## one Ru atom on free-standing pristine monolayer 1T-HfS2
HSE06+rVV10 on r2SCAN+rVV10 geometries results
remark: not checked against measurements; assumes that the spin changes freely
barrier to pass through the sheet from where it lands: 2.81 eV

## one Ni atom on free-standing monolayer 1H-WSe2 with two neighbouring Se vacancies in the upper face
r2SCAN+rVV10 results
remark: not checked against measurements
barrier to pass through the sheet from where it lands (from above): 3.00 eV
barrier to pass through the sheet from where it lands (from below): 1.30 eV

## Cr/1H-MoS2 monolayer with one upper-face S monovacancy (one Cr atom, no substrate)
RPBE on r2SCAN+rVV10 geometries results
remark: not checked against measurements; assumes that the spin changes freely
barrier to pass through the sheet from where it lands (from above): 3.42 eV
barrier to pass through the sheet from where it lands (from below): 2.37 eV

## one Sb atom on free-standing monolayer 1H-MoS2 with O in place of one S of the upper face
rev-vdW-DF2 on r2SCAN+rVV10 geometries results
remark: not checked against measurements; assumes that the spin changes freely
barrier to pass through the sheet from where it lands (from above): 6.00 eV
barrier to pass through the sheet from where it lands (from below): 6.02 eV

## one Bi atom on free-standing monolayer 1H-MoS2 with one S vacancy in the upper face
rev-vdW-DF2 on r2SCAN+rVV10 geometries results
remark: not checked against measurements
barrier to pass through the sheet from where it lands (from above): 8.20 eV
barrier to pass through the sheet from where it lands (from below): 5.65 eV

## one Mn adatom on unsupported graphene with a divacancy whose 4 edge carbons are replaced in alternation by N and O
HSE06+rVV10 on r2SCAN+rVV10 geometries results
remark: not checked against measurements; leaving the opening costs more
barrier to pass through the sheet from where it lands: 0.22 eV

## Pd/1T-TiS2 monolayer with one upper-face S monovacancy (one Pd atom, no substrate)
RPBE on r2SCAN+rVV10 geometries results
remark: not checked against measurements; assumes that the spin changes freely
barrier to pass through the sheet from where it lands (from above): 1.22 eV
barrier to pass through the sheet from where it lands (from below): 1.31 eV

## single W atom on freestanding pristine monolayer 1T-PtS2
HSE06+rVV10 on r2SCAN+rVV10 geometries results
remark: not checked against measurements; assumes that the spin changes freely
barrier to pass through the sheet from where it lands: 1.95 eV